DFT results

Pt7 Rh1 (space group #225)
functional: GGA-PBEsol
density of states within about 0.2 eV of the Fermi level: 1.870 states/eV per atom